Computed values

When ZnAlSbTe [R3m] is calculated with r2SCAN+rVV10 for the defects, against the other code's G0W0 band edges, the p-type Fermi-level pinning energy relative to the G₀W₀ valence band maximum is 0.53 eV and the n-type dopability limit EC − EF (EC from one-shot GW) is 0.51 eV.
We ran r2SCAN for the defects, against the other code's G0W0 band edges on NaGaSi2O6 [C2/c] and found that its p-type Fermi-level pinning energy relative to the G₀W₀ valence band maximum is 2.44 eV and its n-type dopability limit EC − EF (EC from one-shot GW) is 1.53 eV.
We ran r2SCAN for the defects, against the other code's G0W0 band edges on MgIn2N2 [R-3m] and found that its p-type Fermi-level pinning energy relative to the G₀W₀ valence band maximum is 0.51 eV and its n-type dopability limit EC − EF (EC from one-shot GW) is -0.75 eV.